Compound; Space group; System; Functional; Remark; Quadrupole coupling eQVzz/h of ²⁷Al [MHz]; Net spin on the atom (in its Voronoi cell) [electrons]
theta-aluminium oxide; -; Hf replacing Al complexed with a vacancy on the Al sublattice, charge 0, spin 1, on the Al site with 4 O at a mean 1.77 Å and the Al site with 4 O at a mean 1.77 Å, about Cs symmetry, nucleus: Al with 4 O at 1.75 to 1.79 Å, 3.19 Å from the atom with the most spin, mean of 2 alike; r²SCAN on HSE06 geometries; the ground state is unsure; 5.30; -0.001
wurtzite AlN; P63mc; Hf on Al's site next to Y on Al's site, charge -1, spin 1, about Cs symmetry, nucleus: Al with 4 N at 1.80 to 1.92 Å, 3.27 Å from the atom with the most spin, mean of 2 alike; r²SCAN on HSE06 geometries; -; -5.16; 0.014
4H-silicon carbide; -; Al replacing Si complexed with F replacing C, 4H polytype, charge +1, spin 1/2, on the hexagonal site of Si and the quasi-cubic site of C, about Cs symmetry, nucleus: Al with 3 C at 1.93 to 1.95 Å and 1 F at 1.95 Å, part of the defect, 3.43 Å from the atom with the most spin; r²SCAN on HSE06 geometries; this charge is never the stable one; 26.6; 0.020